{"compound": "quartz (silicon dioxide)", "space_group": "P3121", "method": "r²SCAN+D3(BJ)", "remark": "doubtful: it includes the strain energy of another functional's geometry", "ΔH_f [eV atom⁻¹]": -3.1, "lab value": "formation enthalpy -910.7 kJ/mol (alpha quartz, single crystal, 298.15 K)"}
{"compound": "VSiC2", "space_group": "P3m1", "method": "r2SCAN meta-GGA", "volume [Å^3/atom]": 11}
{"compound": "B1 rubidium chloride", "method": "PBE0", "computed smallest direct gap [eV]": 7.004, "lab value": "band gap 8.2 eV (NaCl type)"}
{"compound": "KCdLuH6", "space_group": "P3m1", "method": "SevenNet-0 (machine-learned potential)", "remark": "doubtful: it relaxed to a cell whose proportions differ from the given one's by over 8%; without LO-TO splitting", "highest Γ-point phonon frequency [1/cm]": 1661}
{"compound": "InAu", "space_group": "P3m1", "system": "(0001)-plane biaxial strain: -3%, cell clamped out of plane", "method": "PBE+D3", "density of states within about 0.4 eV of the Fermi energy [states/eV per atom]": 0.330}
{"compound": "rock-salt vanadium monoxide", "system": "constrained to the VN lattice", "method": "DFT (PBE)", "total magnetic moment per atom [μ_B/atom]": 0.0}
{"compound": "MoCrN2", "space_group": "P-3m1", "method": "DFT (PBE)", "remark": "doubtful", "volume [Å^3/atom]": 9}
{"compound": "InAl5N5Sb", "space_group": "P3m1", "method": "DFT-LDA", "remark": "doubtful: it includes the strain energy of another functional's geometry", "ΔH_f [eV atom⁻¹]": -1.1}